Crystal	Symmetry	Functional	Formation enthalpy [eV atom⁻¹]
Sr3YO	Pm-3m	DFT-LDA	-1.0
V3PtN	Pm-3m	r2SCAN meta-GGA	-0.9
PbCd4SeTe4	R3m	PET-OMAD-S+D3(BJ) (machine-learned potential)	-0.2
Si3Al5	Cmmm	DFT-LDA	0.1
Sr2CN2ClBr	Cm	MACE-MPA-0 (machine-learned potential)	-1.6
SnZnSe2	P63mc	rev-vdW-DF2	-0.4
SrAuSi3	I4mm	DFT (PBEsol)	-0.5
Zn4S3Se	I4/mmm	r2SCAN meta-GGA	-0.6
Fe5Ir	Cmmm	DFT (PBEsol)	0.0
HfTiBS	P63mc	mBEEF	-1.2
SrMgAuAg	R3m	DFT-LDA	-0.5
YPdCu4	R3m	HSE06 hybrid DFT	-0.4